DFT results

Q: What does r2SCAN give for a Ga atom (with a share of the trapped electrons; neighbours O at 1.88, 1.90, 1.98 and 2.01 Å; nearest metal In at 2.62 Å; 4.37 Å from the defect) at interstitial H (charge -1; as a hydroxyl; nearest metals Ga at 2.2 Å, In at 2.5 Å, Zn at 2.6 Å, Ga at 2.7 Å and Ga at 2.8 Å) in amorphous InGaZnO4 quenched at 3 K/ps (remark: not checked against measurements; a learned potential made the glass; it may ionize in a larger cell; metals trap two of the electrons, and in HSE06 such forms are almost never as stable as charge +1; includes a lasting rearrangement of the glass; without the cell's charged background, about 0.2 eV higher per unit of positive charge; with the core hole its sign may differ)?
A: The initial-state Ga 1s core-level binding energy shift relative to the Ga average in the defect-free film is 0.27 eV and the ΔE_B(Ga 1s, initial state) with respect to the same site in the defect-free cell is -0.05 eV.